crystal, space group, case, theory, remark, result
cubic PtAl2 (platinum dialuminide), Fm-3m, "vacancy-assisted Rh migration, occupying the Al lattice site, associated with a missing Al atom", r2SCAN, not checked against measurements, "E_b(solute–vacancy), with E_b > 0 for attraction 1.02 eV"
H at an O vacancy site in amorphous In Ge oxide with In and Ge in the atomic ratio 5:1, -, average over sites, HISS + transition-state theory with r2SCAN prefactors, a learned potential made the glass; not checked against measurements; in r2SCAN it would probably ionise first at some sites, "order of magnitude (log10) of the per-second rate of the lowest-barrier hop from H on metal to hydroxyl at 100 °C, charge +1 -2.7; order of magnitude (log10) of the per-second rate of the lowest-barrier hop from H on metal to hydroxyl at 250 °C, charge +1 1.8; order of magnitude (log10) of the per-second rate of the lowest-barrier hop from H on metal to hydroxyl at 400 °C, charge +1 4.4"
hydroxylated α-cristobalite SiO2(101) with 4.9 single silanols per nm², -, "reaction O-H* + Sb(NMe2)3 → O-Sb(NMe2)2* + HNMe2 (first ligand exchange), in-plane supercell area 1.63 nm²", r2SCAN+rVV10, -, Sb-O bond length of the newly formed bond in the product 1.97 Å
"aqueous conversion of [Hf(C6H6NO6)(OH)(H2O)3] (dodecahedral, singlet, ligand bound by 1 amine N and 3 carboxyl O) to [Hf(C6H6NO6)(OH)(H2O)2] (capped octahedral, singlet, ligand bound by 1 amine N and 3 carboxyl O)", -, "balanced by liquid water; ligand, in any protonation state: nitrilotriacetate", PBE0-D3(BJ)/SMD//B3LYP-D4 with no outer waters, not checked against measurements, standard Gibbs energy change at 25 °C -10.8 kJ/mol
H at an O vacancy site in amorphous In La oxide with In and La in the atomic ratio 5:1, -, average over sites, DD-PBE0, a learned potential made the glass; not checked against measurements; in r2SCAN it would probably ionise first at some sites, "minimum one-step migration barrier of H from a metal cation to a lattice oxygen, giving OH, in the +1 charge state 1.27 eV; E_a,min of a single metal-to-metal H hop, q = +1 2.28 eV"
"α-Al2O3(0001) after chlorination, with 5.1 terminal Cl/nm² and 5.1 bridging OH/nm²", -, "reaction O-H* + BCl3 → O-BCl2* + HCl (first ligand exchange), A_cell = 1.37 nm²", HSE06-D3(BJ)//r2SCAN+rVV10, r2SCAN+rVV10 missed its lab check on barriers; other bonds change too, back-reaction barrier from the surface-bound products 0.87 eV
amorphous oxide with a metal composition of In:Ga:Zn = 1:2:1, -, "O atom (bonded to 1 In and 2 Zn; 3.13 Å from the defect) at interstitial H (charge -1; as H on metal; nearest metals Ga at 1.6 Å, Ga at 2.7 Å, Ga at 2.9 Å, Zn at 3.2 Å and Zn at 3.4 Å)", r2SCAN, "not checked against measurements; a learned potential made the glass; usually not the lowest form at this charge; without the cell's charged background, about 0.2 eV higher per unit of positive charge; with the core hole its sign may differ", O 1s BE shift (initial state only) vs. mean O BE of the defect-free film -0.17 eV; change in the atom's initial-state O 1s binding energy on introducing the defect 0.10 eV
cubic ordered Ga0.75Al0.25P, P-43m, "O-for-P substitution, alloy with an ordered atomic arrangement", DD-RSH-CAM, a charge may not be stable; this method missed its lab check on levels, FWHM at 300 K of the luminescence from hole capture by a centre of charge 0 0.38 eV
F/Ge(100) at a coverage of 1.6 nm⁻² (substrate initially bare with p(2×2) buckled dimers), -, "recoil ejection of GeF from the surface, 5.713 eV center-of-mass recoil of GeF along the outward normal, with its Ge atom 1.68 Å below the highest atom and 3 Ge-Ge bonds to the substrate, cell area 1.28 nm², T = 0 K, one trajectory", r2SCAN molecular dynamics, -, largest displacement of any substrate atom when the GeF fragment breaks free of the surface 1.80 Å
cubic Au (gold), Fm-3m, "free-standing (111) nanofilm (thickness 1.19 nm), 5 atomic planes, ordered array of 6.8 Cl adatoms per nm² on the upper surface, at 300 K, current flow in the [1-21] direction", RPBE on rescaled r2SCAN geometries, not checked against measurements; the adsorbed atoms are so close that they probably repel and overlap, G_ball/W (ΔE_F = -0.2 eV) 10.9 G₀/nm; G_ball/W (ΔE_F = -0.1 eV) 11.2 G₀/nm; G_ball/W (ΔE_F = +0.1 eV) 11.0 G₀/nm; G_ball/W (ΔE_F = +0.2 eV) 10.6 G₀/nm
charge-compensated Ca-doped tetragonal HfO2 (P42/nmc) with Ca on 6.25% of cation sites and vacancies on 3.12% of O sites, -, "on a (001) polar-phase template at -2% epitaxial strain, in its own energetically favored orientation, one Hf30Ca2O62 quasirandom configuration", r2SCAN+rVV10, "the tetragonal cell is distorted, and is tetragonal only on average", volume per cation 32.50 Å^3; mean in-plane stress (tensile positive) -8.2 GPa
reaction Si2H6* → 2 SiH3* on Ru(10-15) precovered with 2.4 Me-amd per nm², -, "1.69 nm² cell, Me-amd: N,N'-dimethylacetamidinate", rev-vdW-DF2, "this method missed its lab check on clean surfaces' barriers; the barrier may be far too high, as the path may not begin at the reactant's lowest pose; any barrier to entering the layer is left out; only an estimate, as no saddle converged", E_TS − E(gas-phase reactant) -3.45 eV
monoclinic ZrO2, P21/c, "Al on Zr's site next to Ge on Zr's site, charge -3", r2SCAN, such values missed their lab check, "O 1s initial-state CLS (binding-energy scale, perfect-crystal reference) of one atom at a distance of 0.8 Å from the defect centre -0.74 eV; O 1s initial-state CLS (binding-energy scale, perfect-crystal reference) of one atom at a distance of 2.1 Å from the defect centre -0.62 eV; O 1s initial-state CLS (binding-energy scale, perfect-crystal reference) of one atom at a distance of 2.4 Å from the defect centre -0.70 eV; O 1s initial-state CLS (binding-energy scale, perfect-crystal reference) of one atom at a distance of 2.8 Å from the defect centre -0.93 eV; initial-state O 1s core-level binding-energy shift relative to the perfect crystal (single atom 3.0 Å from the defect center, lower value of the 2 inequivalent sites at that distance) -0.72 eV; initial-state O 1s core-level binding energy shift relative to the pristine crystal for an atom 3.0 Å from the defect center (higher value of 2 inequivalent site types at that distance) -0.49 eV"
bare β-Si3N4 (0001) surface, -, "C atom (in C2H5; bonded to 2 H and C, and to Si of the surface) of reacted C2H6 (split into C2H5 (on Si) and H (on N)), adsorbed at a surface density of 0.67 × 10¹⁴ per cm²", r2SCAN ΔSCF on r2SCAN+rVV10 geometries, "its lab check passed, but had no case like this; the surface is metastable, as it has a lower form; other products may be lower", "C 1s core ionization energy (relative to the vacuum level of the surface with no adsorbate, calibrated using one experimental peak) 289.13 eV"
bare TiC(100), -, "ordered monolayer of the thiol C6H6S (R-SH → RS* + ½ H2, R = phenyl), 3.57 molecules per nm², 1 per cell", optB88-vdW on rev-vdW-DF2 geometries, not checked against measurements; noisy by about 0.05 eV, bare-surface work function Φ_0 4.70 eV
ordered In0.5Ga0.5As, -, "PKA on the Ga sublattice, CuAu-ordered zinc blende, PKA bonded to 4 As, 144-atom supercell, 0 K, recoil along [0.32 -1 -0.62], 23° from the nearest bond direction, impact parameter 1.0 Å to the As atom 2.3 Å ahead", r2SCAN molecular dynamics, -, max. PKA displacement (E_PKA = 6.91 eV) 1.58 Å; max. PKA displacement (E_PKA = 8.29 eV) 1.91 Å; max. PKA displacement (E_PKA = 9.95 eV) 2.26 Å; max. PKA displacement (E_PKA = 11.9 eV) 2.60 Å; max. PKA displacement (E_PKA = 14.3 eV) 2.83 Å; max. PKA displacement (E_PKA = 17.2 eV) 3.01 Å
amorphous GaZnO_x (Ga/Zn = 5/1), -, "Ga atom (bonded to 4 O; 3.95 Å from the defect) at interstitial H (charge -1; as a hydroxyl; nearest metals Ga at 2.2 Å, Zn at 2.5 Å, Ga at 2.5 Å, Ga at 2.7 Å and Ga at 3.1 Å)", r2SCAN, "not checked against measurements; a learned potential made the glass; metals trap two of the electrons; includes a lasting rearrangement of the glass; without the cell's charged background, about 0.2 eV higher per unit of positive charge; with the core hole its sign may differ", Ga 1s BE shift (initial state only) vs. mean Ga BE of the defect-free film 0.20 eV; change in the atom's initial-state Ga 1s binding energy on introducing the defect -0.17 eV
AlN(10-10) with one OH on each surface Al atom and one H on each surface N atom, -, "surface O atom (bonded to H and Al, and to Hf of the adsorbate; accepting an H bond from N, donating an H bond to O; level with the adsorbate-free surface's top heavy atom) beside reacted Hf(NMe2)4 (split into C6H18HfN3 (on O) and C2H7N (with H from the slab, with no bond to the surface)), adsorbed at a surface density of 1.08 × 10¹⁴ per cm²", r2SCAN+rVV10, "the surface is metastable, as it has a lower form; other products may be lower", "O-H bond distance 0.97 Å; O-Al bond distance 1.76 Å; r(O_surf–Hf_ads) 2.39 Å; length of the hydrogen bond accepted from nitrogen, measured between H and the acceptor 2.15 Å; d(H···O) of the donated H-bond 2.18 Å"
Ni atom inserted into amorphous MgSiO3, -, "q = +2 e, Fermi level in mid-gap, arithmetic mean over the global-minimum sites of the cells", HSE06 on r2SCAN geometries, not checked against measurements; a learned potential made the glass; the glass settled further in some cells, solution energy referenced to the isolated Ni atom -2.85 eV
CH3O on Ir(211) at an initial Cp coverage of 1.6 nm⁻², -, slab cell with a surface area of 1.82 nm², rev-vdW-DF2, this method missed its lab check on clean surfaces; the clean surface's cell may differ in width, ΔE_ads relative to the clean surface (positive = weaker adsorption) 0.13 eV
V_Si near the interface of SiO2 on polar 4H-SiC surfaces (interface model 3), -, "3.2 Å into the 4H-SiC from interface 1, the Si face, (0001), of 4H-SiC against SiO2, at a site bonded to 4 C, Fermi level at the VBM of 4H-SiC, against Si", HSE06, one site in one model; the defect moves or rebonds away from this site; a broken-symmetry spin state; not checked against measurements, defect formation energy in charge state 0 7.30 eV
4H-SiC(0001) surface with each topmost Si atom terminated by one H atom, -, "etch step (*C)3Si• + NF3(g) → (*C)3SiF + NF2(g) (the dangling bond taking F from NF3), A_cell = 0.98 nm²", r2SCAN+rVV10, on the hexagonally stacked one of this polytype's two terraces, length of the newly formed Si–F bond in the product 1.61 Å
gas-phase dissociation AsH(NEtMe)2 → As(NEtMe)2 + H, -, -, r2SCAN-D4//ωB97X-D3(BJ), not checked against measurements, 0 K bond dissociation energy 2.74 eV
fluorinated bixbyite In2O3(111) surface (3.4 bridging F/nm²), -, "C atom (in C3H9Si; bonded to 3 H and Si; one of 3 alike) of reacted SiMe3Cl (split into C3H9FSi (with F from the slab, with no bond to the surface) and Cl (on In)), adsorbed at a surface density of 0.56 × 10¹⁴ per cm²", r2SCAN ΔSCF on r2SCAN+rVV10 geometries, not checked against measurements; other products may be lower, ΔBE(C 1s) vs. C bonded to 3 H and 1 Si in Me3SiCl(g) -0.31 eV; initial-state component of the C 1s core-level shift (CLS) with respect to C bonded to 3 H and Si in the free SiMe3Cl molecule 0.68 eV; final-state (screening) part of the C 1s shift relative to C bonded to 3 H and Si in gaseous SiMe3Cl -0.99 eV
Al7BN8, Cm, "Ni on Al's site, an ordered alloy, on the 4b site with 4 N neighbours at a mean 1.90 Å", HSE06, a charge may not be stable; the carriers may be the host's own; this method missed its lab check, minimum stable charge state -3 e
interstitial H in a non-crystalline In-Ga-Zn mixed oxide (In:Ga:Zn = 5:1:3 by moles of metal), -, -, HSE06, a learned potential made the glass; not checked against measurements, "σ(E_m,min) over sites, proton hop to another O, q = +1 0.23 eV"
Zn substituting for one Zr atom at a depth of 4.6 Å in Si-terminated ZrSi2(021), -, "axis convention c < a < b, Zn does not stay on the substitutional site", rev-vdW-DF2, -, Δz of Zn from the topmost clean-surface atoms (positive outward) -3.41 Å; shift of Zn from its lattice site 1.28 Å; shortest d(Zn–Si) 2.50 Å; shortest d(Zn–Zr) 3.04 Å; atoms-in-molecules (AIM) charge of zinc 0.13 e; maximum relaxation distance of any host atom 0.97 Å
cubic ordered Ga0.875Al0.125As, F-43m, "In-for-Al substitution, alloy with an ordered atomic arrangement", DD-RSH-CAM, -, only stable charge state 0.00 e
the gas-phase protolysis Ta(CH3)3Cl2 + HI → Ta(CH3)3ClI + HCl, -, -, ωB97X-D3(BJ), -, distance between the newly bonded Ta and I atoms in the first product 2.67 Å; MBO(Ta–I) for the new bond in the first product 1.14; Ta Hirshfeld charge (first product) 0.65 e; distance between the newly bonded H and Cl atoms in the second product 1.28 Å; MBO(H–Cl) for the new bond in the second product 0.99
gaseous BClI2, -, name: chlorodiiodoborane, binary-encounter-Bethe (BEB) theory on G0W0 levels//ωB97X-D3(BJ), not checked against measurements, total electron-impact ionization cross section at 10 eV 0.0552 Å²; total electron-impact ionization cross section at 12 eV 1.36 Å²; total electron-impact ionization cross section at 15 eV 4.05 Å²; total electron-impact ionization cross section at 20 eV 8.12 Å²; total electron-impact ionization cross section at 30 eV 12.9 Å²; total electron-impact ionization cross section at 50 eV 15.8 Å²
one H atom captured in an O vacancy in a-InGaMgO_x (In:Ga:Mg = 1:1:1), -, "site average, E_F at the conduction-band edge, referenced to ½O2 and ½H2", DD-PBE0, a learned potential made the glass; not checked against measurements, formation energy in charge state +1 4.13 eV
glassy GeS2, -, "reaction S-S + CH3OH → S-OCH3 + H-S of one molecule with one S-S bond, representative 2.05 Å S–S bond, attacked S with 1 S + 1 Ge neighbours, leaving S with 1 S + 1 Ge at 93° to the bond", PBE0-D3(BJ) on r2SCAN+rVV10 geometries, "barely checked against measurements; a learned potential made the glass; probably about 0.2 eV too low, to judge by coupled cluster on molecules; the highest of 2 saddles", transition-state energy relative to the gas-phase molecule and pristine glass 2.47 eV; E_act with respect to the molecule's most favorable state next to the bond 2.78 eV